{"formula": "In₂NP", "sg": "Pmm2", "xc": "PBEsol", "remark": "without LO-TO splitting", "highest phonon wavenumber at q = 0 (without LO–TO splitting) [cm-1]": 523}
{"formula": "AuCuSc₂Te₄", "sg": "I-42m", "case": "cell parameters taken from AuCuIn₂Te₄", "xc": "PBEsol", "remark": "without LO-TO splitting", "highest phonon wavenumber at q = 0 (without LO–TO splitting) [cm-1]": 237}
{"formula": "PtTiNb2S8", "sg": "P3m1", "case": "+1.2% biaxial strain in the (0001) plane", "xc": "r²SCAN+D3(BJ)", "DOS near E_F (about ±0.4 eV) [states/eV per atom]": 0.391, "total energy per atom referenced to zero strain [meV per atom]": 3.483, "average in-plane stress (tensile positive) [GPa]": 2.285}
{"formula": "C₄HfNb₂Ta", "sg": "Cmmm", "xc": "HSE06", "theoretical bandgap [eV]": 0.00}
{"formula": "Pb4SeTe3", "sg": "P4/mmm", "case": "+3% biaxial strain in the (110) plane, other dimensions held", "xc": "HSE06", "mean nearest-neighbour (NN) spacing [Å]": 3.210, "shortest center-to-vertex distance in the Pb coordination polyhedron [Å]": 3.192, "longest Pb–X distance (X = first-shell neighbor) [Å]": 3.443}
{"formula": "Ag₂In₂SeTe₃", "sg": "C2", "xc": "HSEsol", "elastic-constant Debye temperature T_D [K]": 172.2}
{"formula": "Al₂Cd₂GeN₆Si", "sg": "P1", "xc": "PBEsol", "bulk modulus K [GPa]": 184}
{"formula": "As₂KTa", "sg": "I-42d", "case": "under biaxial strain of +1.6% in the (001) plane, other dimensions fixed", "xc": "optB88-vdW", "theoretical bandgap [eV]": 0.54}
{"formula": "F₆InRh", "sg": "R-3", "xc": "PBEsol", "bulk modulus K [GPa]": 36}
{"formula": "Ba₂GaO₆Ta", "sg": "Fm-3m", "xc": "TASK", "remark": "doubtful", "average electron effective mass [m₀]": 1.32}
{"formula": "Sn2GeSSe5", "sg": "P3m1", "xc": "MS0", "remark": "doubtful: the gap is so narrow that the bands may be inverted", "reciprocal of the direction-averaged inverse hole effective mass [m₀]": 0.576}
{"formula": "Cl₂ILi", "sg": "P6₃/mmc", "xc": "HSE06", "remark": "doubtful: the cell is unstable against strain in DFT", "c11 [GPa]": 22.70, "c12 [GPa]": 10.74, "c13 [GPa]": 11.20, "c33 [GPa]": 91.69, "c44 [GPa]": -1.82}
{"formula": "PtRu", "sg": "R-3m", "xc": "r²SCAN", "DOS near E_F (about ±0.2 eV) [states/eV per atom]": 1.341, "mean magnitude of the group velocity on the Fermi surface [10⁵ m/s]": 4.528, "direction-averaged ω_p [eV]": 8.263, "Drude plasma frequency for light polarized in the basal plane [eV]": 8.158, "intraband plasma frequency ω_p (E ∥ c) [eV]": 8.468, "orientation-averaged ρλ product [10⁻¹⁶ Ω m²]": 4.139}
{"formula": "Mg₂Pb₃S₅", "sg": "R-3m", "case": "uniaxial strain ε = -1% along [1-100]", "xc": "PBEsol", "lowest Γ-point phonon frequency excluding acoustic modes (imaginary reported as negative) [cm-1]": 39.23}
{"formula": "Ni₄SbSc", "sg": "F-43m", "xc": "OFR2", "remark": "doubtful: the average over energy may be far from the value at the Fermi level itself, and can even change the other way", "DOS near E_F (about ±0.2 eV) [states/eV per atom]": 0.984}
{"formula": "Al₂AsIn₂P₃", "sg": "P-4m2", "case": "uniaxial strain ε = +1.5% along [110]", "xc": "HSE06", "theoretical E_g^dir [eV]": 1.847, "total energy per atom referenced to zero strain [meV per atom]": 1.265, "uniaxial stress σ (positive in tension) [GPa]": 1.167}